First-principles data

Co(CO)3(NO) adsorbed on Si-terminated CoSi2(111) precovered with 16.1 Si per nm², 1.12 nm² cell / rev-vdW-DF2 / N–O bond distance in the adsorbate: 1.45 Å